clean (110) surface of tungsten, N atom (in C8H21N2Si; bonded to 2 C and Si, and to W of the surface) of reacted SiH2(NEt2)2 (split into C8H21N2Si (on W) and H (on W)), coverage 0.67 per nm²
functional: RPBE ΔSCF on r²SCAN+rVV10 geometries
remark: its lab check passed, but had no case like this; other products may be lower
N 1s binding energy (referenced to the Fermi level, calibrated to one measured line): 399.03 eV

In-Ga-Zn oxide (amorphous, 1:1:2 metal atomic ratio), O atom (bonded to 1 Ga and 2 Zn; 2.99 Å from the defect) at an O vacancy with one H 2.2 Å away (charge -1; as H on metal; the missing O was bonded to 2 Ga and 1 Zn; the metals nearest to the vacant site are Ga at 1.6 Å, Zn at 1.7 Å, Ga at 2.7 Å, Zn at 3.1 Å and Zn at 3.2 Å)
functional: LAK on r²SCAN geometries
remark: such values missed their lab check; a learned potential made the glass; metals trap two of the electrons, and in HSE06 such forms are almost never as stable as charge +1; includes a lasting rearrangement of the glass
¹⁷O quadrupolar coupling constant C_Q: 4.35 MHz

methylated silica glass (SiCOH) with three Si atoms per methyl group (simulation cell Si₃₀C₁₀O₅₅H₃₀), reaction Si-CH3 + CH3OH → Si-OCH3 + CH4 of one molecule with one Si-CH3 bond, at one 1.84 Å bond picked as typical, with the attacked Si bonded to 3 O and 1 C, and the leaving C to 3 H and 1 Si at angles of 109°, 111° and 112° to the bond
functional: PBE0-D3(BJ) on r²SCAN+rVV10 geometries
remark: the glass is a bond-switching model
theoretical supercell bandgap at the Γ point prior to insertion of the molecule: 7.95 eV
theoretical zone-center band gap of the supercell with the intact molecule next to the reaction site: 7.00 eV
theoretical transition-state band gap at Γ: 6.62 eV
theoretical supercell band gap at Γ in the product state: 7.74 eV

the reactant complex of the gas-phase abstraction Ir(Me-amd)(CO)2 + Cl → Ir(CH3NC(CH2)NCH3)(CO)2 + HCl, doublet; Me-amd: N,N'-dimethylacetamidinate
functional: PW6B95-D3(BJ)//ωB97X-D3(BJ)
remark: not checked against measurements
298 K enthalpy referenced to the isolated reactants: -177.2 kJ/mol

bare β-Ga2O3(010), surface Ga atom (bonded to 3 O, and to Cl of the adsorbate; level with the adsorbate-free surface's top heavy atom) beside reacted Cl2 (split into Cl (on O) and Cl (on Ga)), coverage 0.73 per nm²
functional: r²SCAN on r²SCAN+rVV10 geometries
remark: the surface is metastable, as it has a lower form; other products may be lower
Ga Bader charge (ground state): 1.84 e
atoms-in-molecules (AIM) charge on Ga with the core vacancy present and its charge counted: 2.19 e

amorphous fluorinated silicon oxide (SiOF) with 7 at.% fluorine (simulation cell Si₃₆F₈O₆₈), reaction Si-O + H2S → Si-SH + H-O of one molecule with one Si-O bond, lowest found in a search over such bonds
functional: r²SCAN+rVV10
remark: barely checked against measurements; the glass is a bond-switching model; probably about 0.2 eV too low, to judge by coupled cluster on molecules
E(TS) − E(free molecule) − E(empty glass): 1.25 eV

Ga₃AlP₄ (space group P4̄3m), point defect Nb(Ga), an ordered alloy
functional: r²SCAN with HSE06 band edges
remark: such peaks were too low in GaN
PL band maximum ħω_max for radiative capture of a CBM electron in charge state +1: 1.42 eV

Mo(110), with half a layer of O in threefold hollows (2×1), one impact of a neutral 35 eV Ar atom, incident along the normal, on a line that passes 0.97 Å from Mo 0.1 Å below the top and 1.70 Å from Mo at the top, slab at 0 K, at the moment of the greatest force on the projectile
functional: PBEsol on r²SCAN geometries
remark: not checked against measurements; one trajectory, not a mean
potential energy relative to the slab at rest and the projectile at infinity: 17.73 eV

w-Al₀.₇₅Sc₀.₂₅N:(Be,O) with Be substituting 2.08% of cations and O substituting 2.08% of anions, stress-free, one quasi-random Al35Sc12BeN47O cell, uniform polarization reversal through the layered hexagonal structure
functional: PBEsol
remark: not checked against measurements
ferroelectric switching energy barrier: 87.0 meV per formula unit
energy difference between the reversed and initial states at fixed dopant positions: 4.3 meV per formula unit
Ps = ΔP/2 along the c axis: 114.4 μC cm⁻²

clean m-ZrO₂(1̄11), surface Zr atom (bonded to 6 O, and to N of the adsorbate; 0.9 Å below the adsorbate-free surface's top heavy atom; one of 2 alike) beside intact adsorbed SiH(NMe2)3, coverage 0.75 per nm²
functional: HSE06 ΔSCF on r²SCAN+rVV10 geometries
remark: its lab check passed, but had no case like this; less sure, as electrons probably drifted into a level that the hole pulls down; less sure for a transition metal in a compound
Zr 3d5/2 core-level shift with respect to the substrate line: -0.23 eV

diffusion of the N vacancy along the Σ5 (210)[001] symmetric tilt grain boundary in rock-salt ZrN
functional: r2SCAN
remark: not checked against measurements
energy barrier to migration along [001]: 2.15 eV
energy barrier to migration along [12̄0]: 2.32 eV
excess migration barrier over bulk for the easiest direction: -1.36 eV
migration barrier in the easiest direction minus the bulk's, plus the segregation energy: -1.30 eV

bare β-Si3N4(0001), Mo atom (in C5MoO5; bonded to 5 C, and to N and Si of the surface) of reacted Mo(CO)6 (split into C5MoO5 (on N and Si) and CO (on N and Si)), coverage 0.67 per nm²
functional: r²SCAN ΔSCF on r²SCAN+rVV10 geometries
remark: its lab check passed, but had no case like this; the surface is metastable, as it has a lower form; its calibration, in a metal, may not carry over; other products may be lower; less sure for a transition metal in a compound
Mo 3d5/2 binding energy (referenced to the vacuum level of the adsorbate-free surface, calibrated to one measured line): 233.98 eV

the aqueous cleavage of the Si-O bond of Si(CH2CH2CF3)(CH3)2-OSiH3 (a cluster model of a silylated oxide or low-k film) by HF2⁻, 3 further explicit waters, etchant at 1 mol/L, an alternative to the lowest path found, direct path with no adduct
functional: PBE0-D3(BJ)/SMD//B3LYP-D4
remark: this method missed its lab check
effective activation Gibbs energy at 25 °C (maximum rise above the lowest preceding minimum, reactants included): 102.9 kJ/mol

Si vacancy with N in place of C beside it near the interface of SiO2 on the polar faces of 4H-SiC, 3.2 Å into the 4H-SiC from interface 1, the Si face, (0001), of 4H-SiC against SiO2
functional: HSE06
remark: one site in one model; a metastable level; the defect moves or rebonds away from this site; includes a wider rearrangement of the stack; its rebonding leaves an atom further out short of a bond; this method missed its lab check
+3/+2 trap level above the valence band edge of 4H-SiC: 0.49 eV
+2/+1 trap level above the valence band edge of 4H-SiC: 0.53 eV

4H-SiC (space group P63mc), Al on Si's site next to F on C's site, 4H polytype, charge +1, spin 1/2, on the hexagonal site of Si and the quasi-cubic site of C, about Cs symmetry, nucleus: Si with 4 C at 1.87 to 1.91 Å, 2.89 Å from the atom with the most spin, mean of 2 alike
functional: PBEsol on HSE06 geometries
remark: this charge is never the stable one
local spin population from Voronoi analysis: 0.016 electrons

non-crystalline Ga-Zn oxide of metal composition Ga:Zn = 5:1, O atom (bonded to 3 Ga; 2.67 Å from the defect) at an O vacancy with two H 2.7 and 4.2 Å away (charge +2; as one H on metal and a hydroxyl; the missing O was bonded to 3 Ga; the metals nearest to the vacant site are Ga at 2.0 Å, Ga at 2.1 Å, Ga at 2.4 Å, Ga at 2.8 Å and Ga at 3.4 Å)
functional: LAK on r²SCAN geometries
remark: such values missed their lab check; a learned potential made the glass
¹⁷O quadrupolar coupling constant C_Q: 4.97 MHz